HSE06 + transition-state theory with r2SCAN prefactors predicts that interstitial H in non-crystalline In-Hf oxide of metal ratio In:Hf = 5:1 (independent structural model 5 with 155 atoms) (remark: a learned potential made the glass; the activation energy is too high, to judge by measurements on In-Ga-Zn oxides) has a log₁₀(D / cm² s⁻¹) in charge state +1 at 100 °C of -15.3, a log₁₀(D / cm² s⁻¹) in charge state +1 at 200 °C of -12.3, a log₁₀(D / cm² s⁻¹) in charge state +1 at 300 °C of -10.4 and a log₁₀(D / cm² s⁻¹) in charge state +1 at 400 °C of -9.1.
HSE06 + transition-state theory with r2SCAN prefactors gives H interstitial in amorphous In-Ga-Zn-O (In:Ga:Zn = 1:2:1) (independent structural model 8 with 171 atoms) (remark: a learned potential made the glass; the activation energy is too high, to judge by measurements) a log₁₀(D / cm² s⁻¹) in charge state +1 at 100 °C of -20.7, a log₁₀(D / cm² s⁻¹) in charge state +1 at 200 °C of -16.5, a log₁₀(D / cm² s⁻¹) in charge state +1 at 300 °C of -13.9 and a log₁₀(D / cm² s⁻¹) in charge state +1 at 400 °C of -12.0.
HISS + transition-state theory with r2SCAN prefactors predicts that interstitial H in non-crystalline In-Ge oxide of metal ratio In:Ge = 5:1 (independent structural model 4 with 155 atoms) (remark: a learned potential made the glass; the activation energy is too high, to judge by measurements on In-Ga-Zn oxides) has a log₁₀(D / cm² s⁻¹) in charge state +1 at 100 °C of -16.7, a log₁₀(D / cm² s⁻¹) in charge state +1 at 200 °C of -13.5, a log₁₀(D / cm² s⁻¹) in charge state +1 at 300 °C of -11.4 and a log₁₀(D / cm² s⁻¹) in charge state +1 at 400 °C of -10.0.
r2SCAN + transition-state theory gives interstitial H in non-crystalline In-Ga oxide of metal ratio In:Ga = 1:2 (independent structural model 2 with 180 atoms) (remark: a learned potential made the glass; the activation energy is too high, to judge by measurements) a base-10 logarithm of the defect diffusivity in cm²/s at 100 °C, Fermi energy at the conduction band edge, with trapping at charge -1 of -17.7, a base-10 logarithm of the defect diffusivity in cm²/s at 200 °C, Fermi energy at the conduction band edge, with trapping at charge -1 of -14.3, a base-10 logarithm of the defect diffusivity in cm²/s at 300 °C, Fermi energy at the conduction band edge, with trapping at charge -1 of -12.1 and a base-10 logarithm of the defect diffusivity in cm²/s at 400 °C, Fermi energy at the conduction band edge, with trapping at charge -1 of -10.5.
HSE06 (relaxed in HSE06) + transition-state theory with r2SCAN prefactors predicts that low-density a-InGaZnO4 (5.53 g/cm³) with interstitial H (independent structural model 8 with 168 atoms) (remark: a learned potential made the glass; the activation energy is too high, to judge by measurements) has a base-10 logarithm of the defect diffusivity in cm²/s at 100 °C, Fermi energy at the conduction band edge, with trapping at charge -1 of -18.8, a base-10 logarithm of the defect diffusivity in cm²/s at 200 °C, Fermi energy at the conduction band edge, with trapping at charge -1 of -15.0, a base-10 logarithm of the defect diffusivity in cm²/s at 300 °C, Fermi energy at the conduction band edge, with trapping at charge -1 of -12.6 and a base-10 logarithm of the defect diffusivity in cm²/s at 400 °C, Fermi energy at the conduction band edge, with trapping at charge -1 of -10.9.
HISS + transition-state theory with r2SCAN prefactors predicts that interstitial H in non-crystalline Sn-Zn oxide of metal ratio Sn:Zn = 1:1 (independent structural model 4 with 155 atoms) (remark: a learned potential made the glass; the activation energy is too high, to judge by measurements on In-Ga-Zn oxides) has a base-10 logarithm of the defect diffusivity in cm²/s at 200 °C, Fermi energy at the conduction band edge, with trapping at charge -1 of -15.9.
r2SCAN + transition-state theory predicts that H interstitial in amorphous In-Sn-Zn-O (In:Sn:Zn = 3:1:2) (independent structural model 5 with 145 atoms) (remark: a learned potential made the glass; the activation energy is too high, to judge by measurements on In-Ga-Zn oxides) has a log₁₀(D / cm² s⁻¹) in charge state +1 at 100 °C of -18.3, a log₁₀(D / cm² s⁻¹) in charge state +1 at 200 °C of -15.0, a log₁₀(D / cm² s⁻¹) in charge state +1 at 300 °C of -12.9 and a log₁₀(D / cm² s⁻¹) in charge state +1 at 400 °C of -11.5.
HSE06 + transition-state theory with r2SCAN prefactors predicts that interstitial H in non-crystalline In-Mg oxide of metal ratio In:Mg = 5:1 (mean over samples) (remark: a learned potential made the glass; the activation energy is too high, to judge by measurements on In-Ga-Zn oxides) has a base-10 logarithm of the defect diffusivity in cm²/s at 100 °C, Fermi energy at the conduction band edge, with trapping at charge -1 of -18.2, a base-10 logarithm of the defect diffusivity in cm²/s at 200 °C, Fermi energy at the conduction band edge, with trapping at charge -1 of -14.7, a base-10 logarithm of the defect diffusivity in cm²/s at 300 °C, Fermi energy at the conduction band edge, with trapping at charge -1 of -12.4 and a base-10 logarithm of the defect diffusivity in cm²/s at 400 °C, Fermi energy at the conduction band edge, with trapping at charge -1 of -10.8.
HSE06 + transition-state theory with r2SCAN prefactors gives H interstitial in amorphous In-Ga-Zn-O (In:Ga:Zn = 1:4:1) (independent structural model 5 with 174 atoms) (remark: a learned potential made the glass; the activation energy is too high, to judge by measurements) a base-10 logarithm of the defect diffusivity in cm²/s at 300 °C, Fermi energy at the conduction band edge, with trapping at charge -1 of -13.5.
HSE06 (relaxed in HSE06) + transition-state theory with r2SCAN prefactors predicts that H interstitial in amorphous In-Ga-Zn-O (In:Ga:Zn = 3:2:1) (independent structural model 1 with 174 atoms) (remark: a learned potential made the glass; the activation energy is too high, to judge by measurements) has a log₁₀(D / cm² s⁻¹) in charge state +1 at 100 °C of -16.6, a log₁₀(D / cm² s⁻¹) in charge state +1 at 200 °C of -13.4, a log₁₀(D / cm² s⁻¹) in charge state +1 at 300 °C of -11.4 and a log₁₀(D / cm² s⁻¹) in charge state +1 at 400 °C of -9.9.
HISS + transition-state theory with r2SCAN prefactors predicts that oxygen vacancy in 10:1:1 amorphous In-Ga-Zn oxide (In:Ga:Zn cation ratio) (mean over samples) (remark: a learned potential made the glass; not checked against measurements) has a base-10 logarithm of the defect diffusivity in cm²/s at 100 °C, Fermi energy at the conduction band edge, with trapping at charge 0 of -21.0, a base-10 logarithm of the defect diffusivity in cm²/s at 200 °C, Fermi energy at the conduction band edge, with trapping at charge 0 of -17.0, a base-10 logarithm of the defect diffusivity in cm²/s at 300 °C, Fermi energy at the conduction band edge, with trapping at charge 0 of -14.4 and a base-10 logarithm of the defect diffusivity in cm²/s at 400 °C, Fermi energy at the conduction band edge, with trapping at charge 0 of -12.5.
DD-PBE0 + transition-state theory with r2SCAN prefactors predicts that H interstitial in amorphous SnO2 (independent structural model 2 with 156 atoms) (remark: a learned potential made the glass; the activation energy is too high, to judge by measurements on In-Ga-Zn oxides) has a log₁₀(D / cm² s⁻¹) in charge state +1 at 100 °C of -22.5, a log₁₀(D / cm² s⁻¹) in charge state +1 at 200 °C of -17.9, a log₁₀(D / cm² s⁻¹) in charge state +1 at 300 °C of -14.9 and a log₁₀(D / cm² s⁻¹) in charge state +1 at 400 °C of -12.8.